Computed values

According to HSE06, Ti on W's site in free-standing monolayer 2H-WSe2 (remark: such sites, shapes and spins missed their lab check) has a separation between the Ti atom and its closest neighbour, Se, for q = +1 of 2.54 Å, a Bader charge of the Ti atom in charge state +1 of 1.61 e, a separation between the Ti atom and its closest neighbour, Se, for q = 0 of 2.52 Å, a Bader charge of the Ti atom in charge state 0 of 1.60 e, a total spin magnetization for charge state -1 of 1 μB and a separation between the Ti atom and its closest neighbour, Se, for q = -1 of 2.49 Å.

According to r²SCAN+rVV10, Ti on As's site in As2Se3 (C2/m) (on the 4i site with 6 Se neighbours at a mean 2.68 Å) (remark: this charge state isn't settled) has a r_min(Ti–Se), charge state q = +1 of 2.47 Å, an off-centre displacement of the Ti atom at charge +1 of 0.06 Å, a r_min(Ti–Se), charge state q = -1 of 2.43 Å and an off-centre displacement of the Ti atom at charge -1 of 0.17 Å.